Computed values

HSE06 on r2SCAN geometries predicts that a Ga atom (neighbours O at 1.84, 1.86 and 1.87 Å; H at 1.59 Å; nearest metal Zn at 2.93 Å; 1.59 Å from the defect) at an O vacancy holding one H (charge -1; as H on metal; the missing O was bonded to 2 In, 1 Ga and 1 Zn; nearest metals Ga at 1.8 Å, Zn at 1.9 Å, In at 2.3 Å, In at 3.5 Å and In at 3.6 Å) in amorphous InGaZnO4 (cooled at 270 K/ps) (remark: such values missed their lab check; a learned potential made the glass; metals trap two of the electrons, and in HSE06 such forms are almost never as stable as charge +1; includes a lasting rearrangement of the glass) has a quadrupole coupling C_Q of ⁷¹Ga of 18.7 MHz and a field-gradient asymmetry η of 0.86.